PET-OMAD-S (machine-learned potential) gives TiSb2Rh9 [P-3m1] a formation energy of -0.39 eV/atom. HSE06 predicts that monoclinic Cd4PbTe2Se3 [Cm, monoclinic] has a formation energy of -0.61 eV/atom. r2SCAN predicts that monoclinic Ba-Sr-Cu-Al compound Ba2SrCu6Al3 [C2/m, monoclinic] has a formation energy of -0.23 eV/atom. GAM gives orthorhombic Ti3W3Si4 (titanium tungsten silicide) [Amm2, orthorhombic] (remark: doubtful: it includes the strain energy of another functional's geometry) a formation energy of -0.83 eV/atom. LDA predicts that monoclinic Au-In-Sn compound Au2InSn [Pm, monoclinic] (remark: doubtful: it includes the strain energy of another functional's geometry) has a formation energy of -0.22 eV/atom. Measurements on AgGaSe2 (I-42d) find a formation enthalpy of -239.4 kJ/mol, or -0.6203 eV/atom (298 K, EMF). GAM gives orthorhombic AgGaSe2 (silver gallium selenide) [Pmn21, orthorhombic] a formation energy of -0.35 eV/atom. HSE06 predicts that hexagonal Ru4C2SSe [P-6m2, hexagonal] has a formation energy of 0.27 eV/atom. PET-OMat-S (machine-learned potential) gives cubic Hf4N (hafnium nitride) [Pm-3m, cubic] a formation energy of -0.74 eV/atom.